La2RhAu3Zn4 (space group P-4m2), neutral Au vacancy (5-fold site), 30-atom cell by r²SCAN -> density of states within about 0.4 eV of the Fermi level 0.581 states/eV per atom
Ag9Cu3Sn4 (space group Pm), neutral H interstitial, 32-atom cell by r²SCAN (remark: doubtful: the k-mesh, or the interpolation on it, may be too coarse) -> density of states within about 0.4 eV of the Fermi level 0.268 states/eV per atom
Sr3Nb4O12 (space group Im-3), neutral Sr-on-Nb antisite, 38-atom cell by r²SCAN -> density of states within about 0.4 eV of the Fermi level 0.084 states/eV per atom
ZrScP2 (space group #166), Ta_Zr, 1 of 7 replaced by r2SCAN+SOC -> density of states within about 0.4 eV of the Fermi level 0.367 states/eV per atom
ZnPd9Nb2 (space group #123) by GGA-PBEsol (remark: doubtful: the average over energy may be far from the value at the Fermi level itself, and can even change the other way) -> density of states within about 0.4 eV of the Fermi level 0.567 states/eV per atom
Ni4Pt3Fe4Mn (space group #47), V_Ni^0 (next to 6 Fe, 2 Ni and 4 Pt), 48 atoms/cell by r²SCAN -> density of states within about 0.4 eV of the Fermi level 0.594 states/eV per atom, spin polarisation near the Fermi level -53.88 %, net spin moment of the cell 82.1 μB, largest spin moment on one atom 3.916 μB
NiZr3O (space group #63), Si_Ni, 1 of 6 replaced by LDA -> density of states within about 0.4 eV of the Fermi level 0.736 states/eV per atom
Ga4InAg3Sr2 (space group #115), V_Ag^0 (5-fold site), 30 atoms/cell by r2SCAN+SOC -> density of states within about 0.4 eV of the Fermi level 0.455 states/eV per atom
ScPtGe (space group Pnma) by r²SCAN -> density of states within about 0.4 eV of the Fermi level 0.368 states/eV per atom
W2C (space group P-31m), Mg substituting for W, 1 in 18 by optB88-vdW -> density of states within about 0.4 eV of the Fermi level 0.488 states/eV per atom
CaRh6As4 (space group P-6m2), neutral Rh vacancy (4-fold site), 33-atom cell by r²SCAN -> density of states within about 0.4 eV of the Fermi level 0.453 states/eV per atom
Rh8ReNb7 (space group #12), long dopant–dopant distance by GGA-PBEsol -> density of states within about 0.4 eV of the Fermi level 0.768 states/eV per atom